Computed values

* NiAs-type MoN, +2.25% biaxial strain parallel to (11-20): DFT (r2SCAN) DOS within ~0.2 eV of EF 0.501 states/eV per atom, mean Fermi velocity ⟨vF⟩ 6.695 10⁵ m/s, energy relative to the unstrained structure 22.96 meV/atom, average in-plane normal stress (+ tensile, − compressive) 16.09 GPa